With r²SCAN, we obtain for Bi6ZrO8(PO4)2 (C2, monoclinic) a calculated non-polar reference's band gap of 2.94 eV.
With r²SCAN+rVV10, we obtain for Zn3In2Se6 (R3, rhombohedral) a calculated non-polar reference's band gap of 1.06 eV.
With r²SCAN, we obtain for MgTiSiO5 (Cc, monoclinic) a calculated non-polar reference's band gap of 3.36 eV.
Calculations on Gd3ScO6 (Cmc2_1, orthorhombic) with r²SCAN yield a calculated non-polar reference's band gap of 2.87 eV.
With r²SCAN, we obtain for Li3GaF6 (Pna2_1, orthorhombic) a calculated non-polar reference's band gap of 7.65 eV.
With r²SCAN+rVV10, we obtain for Ba5OSe4 (I4, tetragonal) a calculated non-polar reference's band gap of 2.21 eV.
Calculations on Bi2FeTiO6 (P1, triclinic) with r²SCAN+U yield a calculated non-polar reference's band gap of 1.88 eV.
With r²SCAN, we obtain for Ga2TiO5 (P21) a calculated non-polar reference's band gap of 3.98 eV.